Simulation summary

PBE+D3(BJ) predicts that the Cu-In compound CuIn (space group #123) (initial space group Cmmm) has an electronic DOS in a window of about ±0.2 eV centered on the Fermi energy of 0.366 states/eV per atom. LAK predicts that the Ta-Ru compound TaRu3 (space group #221) (+0.5% [110] uniaxial strain) has an electronic DOS in a window of about ±0.2 eV centered on the Fermi energy of 1.104 states/eV per atom and a mean Fermi velocity ⟨vF⟩ of 4.824 10⁵ m/s. MACE-MPA-0 (machine-learned potential) predicts that the magnesium cadmium zinc oxide MgCd2ZnO4 (space group #156) has a volume per atom of 14.6 Å3/atom. DFT-LDA predicts that MoRu (space group P-6m2) (+0.8% biaxial strain in the (0001) plane) (remark: without LO-TO splitting) has a maximum zone-center phonon frequency (no LO-TO splitting) of 173 cm-1.